Computed values

LAK with a full core hole on r2SCAN geometries run on amorphous InGaZnO4 (cooled at 270 K/ps), O atom (neighbours Zn at 1.89 Å (which has 4 O), Zn at 1.94 Å (4 O), Zn at 2.08 Å (5 O), In at 2.11 Å (6 O)), defect-free, quenched sample 7, 1 eV broadening, energy scale calibrated to ZnO's measured peak (remark: not checked against measurements; a learned potential made the glass) finished: peak cross-section of the O K-edge absorption (1st of 4 peaks) = 0.83 Mb, peak cross-section of the O K-edge absorption (2nd of 4 peaks) = 0.76 Mb, peak cross-section of the O K-edge absorption (3rd of 4 peaks) = 0.95 Mb, peak cross-section of the O K-edge absorption (4th of 4 peaks) = 0.46 Mb
r2SCAN with a full core hole run on amorphous In-Zn oxide (In:Zn = 1:2), O atom (neighbours Zn at 1.92 Å (which has 4 O), In at 2.08 Å (5 O), Zn at 2.14 Å (4 O), In at 2.20 Å (6 O)), defect-free, quenched sample 2, 1 eV broadening, energy scale calibrated to ZnO's measured peak (remark: not checked against measurements; a learned potential made the glass) finished: peak cross-section of the O K-edge absorption (1st of 4 peaks) = 1.04 Mb, peak cross-section of the O K-edge absorption (2nd of 4 peaks) = 0.80 Mb, peak cross-section of the O K-edge absorption (3rd of 4 peaks) = 0.73 Mb, peak cross-section of the O K-edge absorption (4th of 4 peaks) = 0.58 Mb
r2SCAN with half a core hole run on amorphous mixed oxide of indium, gallium and zinc in the atomic proportions 1:4:1, O atom (neighbours Ga at 1.83 Å (which has 4 O), Ga at 1.87 Å (4 O), In at 2.21 Å (6 O)), defect-free quenched configuration #4, spectral broadening 1 eV, measured ZnO peak used as the energy calibration standard (remark: not checked against measurements; a learned potential made the glass) finished: peak cross-section of the O K-edge absorption (1st of 3 peaks) = 1.05 Mb, peak cross-section of the O K-edge absorption (2nd of 3 peaks) = 0.98 Mb, peak cross-section of the O K-edge absorption (3rd of 3 peaks) = 1.25 Mb
LAK with a full core hole on r2SCAN geometries run on Ga-Zn-O in the amorphous phase (Ga:Zn at. ratio 5:1), O atom (neighbours Ga at 1.86 Å (which has 4 O), Ga at 1.89 Å (4 O), Zn at 1.99 Å (4 O); 2.47 Å from the defect) at an O vacancy (charge +2; the missing O was bonded to 2 Ga and 1 Zn; nearest metals Zn at 2.1 Å, Ga at 2.4 Å, Ga at 2.6 Å, Ga at 2.9 Å and Ga at 3.2 Å), 1 eV line broadening, absolute energy scale set by the measured peak of ZnO (remark: not checked against measurements; a learned potential made the glass) finished: peak cross-section of the O K-edge absorption (1st of 3 peaks) = 1.50 Mb, peak cross-section of the O K-edge absorption (2nd of 3 peaks) = 0.54 Mb, peak cross-section of the O K-edge absorption (3rd of 3 peaks) = 0.42 Mb
LAK with a full core hole on r2SCAN geometries run on In-Ga-O in the amorphous phase (In:Ga at. ratio 1:2), O atom (neighbours Ga at 1.86 Å (which has 4 O), Ga at 1.87 Å (4 O), In at 2.10 Å (4 O)), defect-free quenched configuration #7, spectral broadening 1 eV, measured ZnO peak used as the energy calibration standard (remark: not checked against measurements; a learned potential made the glass) finished: peak cross-section of the O K-edge absorption (1st of 3 peaks) = 1.15 Mb, peak cross-section of the O K-edge absorption (2nd of 3 peaks) = 0.99 Mb, peak cross-section of the O K-edge absorption (3rd of 3 peaks) = 0.47 Mb
r2SCAN with half a core hole run on Ga-Zn-O in the amorphous phase (Ga:Zn at. ratio 1:5), O atom (neighbours Ga at 1.80 Å (which has 4 O), Zn at 1.89 Å (4 O), Zn at 1.98 Å (4 O)), defect-free quenched configuration #3, spectral broadening 1 eV, measured ZnO peak used as the energy calibration standard (remark: not checked against measurements; a learned potential made the glass) finished: peak cross-section of the O K-edge absorption (1st of 2 peaks) = 1.44 Mb, peak cross-section of the O K-edge absorption (2nd of 2 peaks) = 0.51 Mb
LAK with a full core hole on r2SCAN geometries run on In-Zn-O in the amorphous phase (In:Zn at. ratio 1:5), O atom (neighbours Zn at 1.99 Å (which has 4 O), Zn at 2.02 Å (4 O), Zn at 2.02 Å (4 O), In at 2.21 Å (5 O); 2.44 Å from the defect) at an O vacancy (charge +2; the missing O was bonded to 2 In and 2 Zn; nearest metals Zn at 2.0 Å, In at 2.4 Å, Zn at 2.6 Å, In at 2.9 Å and Zn at 3.3 Å), 1 eV line broadening, absolute energy scale set by the measured peak of ZnO (remark: not checked against measurements; a learned potential made the glass) finished: peak cross-section of the O K-edge absorption (1st of 4 peaks) = 0.65 Mb, peak cross-section of the O K-edge absorption (2nd of 4 peaks) = 0.80 Mb, peak cross-section of the O K-edge absorption (3rd of 4 peaks) = 0.69 Mb, peak cross-section of the O K-edge absorption (4th of 4 peaks) = 0.43 Mb
r2SCAN with half a core hole run on amorphous In-Ga-Zn oxide (In:Ga:Zn = 1:2:1), O atom (neighbours Ga at 1.84 Å (which has 4 O), Zn at 1.93 Å (4 O), Zn at 1.96 Å (4 O)), defect-free, quenched sample 8, 1 eV broadening, energy scale calibrated to ZnO's measured peak (remark: not checked against measurements; a learned potential made the glass) finished: peak cross-section of the O K-edge absorption (1st of 3 peaks) = 1.05 Mb, peak cross-section of the O K-edge absorption (2nd of 3 peaks) = 1.06 Mb, peak cross-section of the O K-edge absorption (3rd of 3 peaks) = 0.51 Mb
r2SCAN with half a core hole run on amorphous mixed oxide of indium, gallium and zinc in the atomic proportions 1:3:2, O atom (neighbours Ga at 1.82 Å (which has 4 O), Zn at 2.04 Å (5 O), In at 2.11 Å (6 O)), defect-free quenched configuration #5, spectral broadening 1 eV, measured ZnO peak used as the energy calibration standard (remark: not checked against measurements; a learned potential made the glass) finished: peak cross-section of the O K-edge absorption (1st of 4 peaks) = 0.84 Mb, peak cross-section of the O K-edge absorption (2nd of 4 peaks) = 1.15 Mb, peak cross-section of the O K-edge absorption (3rd of 4 peaks) = 0.47 Mb, peak cross-section of the O K-edge absorption (4th of 4 peaks) = 0.50 Mb
LAK with a full core hole on r2SCAN geometries run on amorphous Ga-Zn oxide (Ga:Zn = 2:1), O atom (neighbours Ga at 1.91 Å (which has 3 O), Zn at 1.94 Å (4 O), Zn at 2.11 Å (4 O), Zn at 2.13 Å (4 O); 2.37 Å from the defect) at an O vacancy (charge 0; the missing O was bonded to 2 Ga and 1 Zn; nearest metals Ga at 1.4 Å, Ga at 1.5 Å, Zn at 2.1 Å, Zn at 3.1 Å and Ga at 3.1 Å), 1 eV broadening, energy scale calibrated to ZnO's measured peak (remark: not checked against measurements; a learned potential made the glass) finished: peak cross-section of the O K-edge absorption (1st of 2 peaks) = 1.22 Mb, peak cross-section of the O K-edge absorption (2nd of 2 peaks) = 0.58 Mb
LAK with a full core hole on r2SCAN geometries run on amorphous mixed oxide of indium, gallium and zinc in the atomic proportions 2:2:1, O atom (of a hydroxyl; neighbours Ga at 2.08 Å (which has 5 O), In at 2.23 Å (6 O), In at 2.33 Å (5 O); H at 0.973 Å; 0.97 Å from the defect) at interstitial H (charge +1; as a hydroxyl; nearest metals Ga at 2.5 Å, In at 2.7 Å, Ga at 2.8 Å, Zn at 2.8 Å and In at 2.9 Å), 1 eV line broadening, absolute energy scale set by the measured peak of ZnO (remark: not checked against measurements; a learned potential made the glass) finished: peak cross-section of the O K-edge absorption (1st of 3 peaks) = 1.68 Mb, peak cross-section of the O K-edge absorption (2nd of 3 peaks) = 0.75 Mb, peak cross-section of the O K-edge absorption (3rd of 3 peaks) = 0.85 Mb
r2SCAN with half a core hole run on In2O3 in the amorphous phase, O atom (neighbours In at 2.10 Å (which has 6 O), In at 2.18 Å (5 O), In at 2.21 Å (5 O), In at 2.24 Å (6 O)), defect-free quenched configuration #7, spectral broadening 1 eV, measured ZnO peak used as the energy calibration standard (remark: not checked against measurements; a learned potential made the glass) finished: peak cross-section of the O K-edge absorption (1st of 2 peaks) = 1.14 Mb, peak cross-section of the O K-edge absorption (2nd of 2 peaks) = 0.92 Mb
LAK with a full core hole on r2SCAN geometries run on Ga-Zn-O in the amorphous phase (Ga:Zn at. ratio 1:1), O atom (neighbours Ga at 1.81 Å (which has 4 O), Zn at 1.90 Å (4 O), Zn at 1.99 Å (4 O)), defect-free quenched configuration #6, spectral broadening 1 eV, measured ZnO peak used as the energy calibration standard (remark: not checked against measurements; a learned potential made the glass) finished: peak cross-section of the O K-edge absorption (1st of 2 peaks) = 1.31 Mb, peak cross-section of the O K-edge absorption (2nd of 2 peaks) = 0.46 Mb
LAK with a full core hole on r2SCAN geometries run on Ga-Zn-O in the amorphous phase (Ga:Zn at. ratio 1:2), O atom (neighbours Ga at 1.86 Å (which has 4 O), Ga at 1.91 Å (5 O), Zn at 1.94 Å (4 O)), defect-free quenched configuration #6, spectral broadening 1 eV, measured ZnO peak used as the energy calibration standard (remark: not checked against measurements; a learned potential made the glass) finished: peak cross-section of the O K-edge absorption (1st of 2 peaks) = 1.17 Mb, peak cross-section of the O K-edge absorption (2nd of 2 peaks) = 0.95 Mb
LAK with a full core hole on r2SCAN geometries run on amorphous In-Zn oxide (In:Zn = 2:1), O atom (neighbours Zn at 1.94 Å (which has 4 O), Zn at 2.05 Å (4 O), In at 2.16 Å (6 O), In at 2.33 Å (6 O)), defect-free, quenched sample 1, 1 eV broadening, energy scale calibrated to ZnO's measured peak (remark: not checked against measurements; a learned potential made the glass) finished: peak cross-section of the O K-edge absorption (the only peak) = 1.00 Mb
r2SCAN with a full core hole run on In-Zn-O in the amorphous phase (In:Zn at. ratio 1:1), O atom (neighbours Zn at 1.92 Å (which has 4 O), In at 2.08 Å (5 O), In at 2.10 Å (6 O), Zn at 2.41 Å (5 O)), quenched structure 6 without defects, reorganized into a lower-energy form, spectrum broadened by 1 eV, energy scale aligned using the measured ZnO peak (remark: not checked against measurements; a learned potential made the glass) finished: peak cross-section of the O K-edge absorption (1st of 3 peaks) = 1.03 Mb, peak cross-section of the O K-edge absorption (2nd of 3 peaks) = 0.62 Mb, peak cross-section of the O K-edge absorption (3rd of 3 peaks) = 0.40 Mb
r2SCAN with a full core hole run on Ga2O3 in the amorphous phase, O atom (neighbours Ga at 1.86 Å (which has 4 O), Ga at 1.88 Å (5 O), Ga at 1.95 Å (5 O)), defect-free quenched configuration #6, spectral broadening 1 eV, measured ZnO peak used as the energy calibration standard (remark: not checked against measurements; a learned potential made the glass) finished: peak cross-section of the O K-edge absorption (1st of 3 peaks) = 1.23 Mb, peak cross-section of the O K-edge absorption (2nd of 3 peaks) = 0.99 Mb, peak cross-section of the O K-edge absorption (3rd of 3 peaks) = 0.62 Mb